Calculated properties

RPBE//rev-vdW-DF2 predicts that the reaction Ru(PhEt)(chd)* → Ru(PhEt)* + chd* on Ru(10-15) (PhEt: ethylbenzene, chd: 1,3-cyclohexadiene) has an apparent activation energy relative to the gas-phase reactant of -1.77 eV.

rev-vdW-DF2 gives CO$_{2}$* → CO* + O* on Mo(110) precovered with 5.3 C/nm² (1.12 nm² surface supercell) (remark: this method missed its lab check on clean surfaces' barriers; the layer has a lower arrangement that the search missed; the surface itself rearranges; any barrier to entering the layer is left out) an apparent activation energy relative to the gas-phase reactant of -1.64 eV.